{"compound": "gaseous Zn(OH)(hfac)", "system": "name: (hexafluoroacetylacetonato)(hydroxo)zinc", "method": "ωB97X-D3(BJ)", "min. Zn-O distance (centre to ligand) [angstrom]": 1.789, "largest Zn–O separation between centre and ligand [angstrom]": 1.961, "smallest angle subtended at zinc by two bonded oxygen atoms [°]": 93, "largest O–Zn–O bond angle [°]": 136}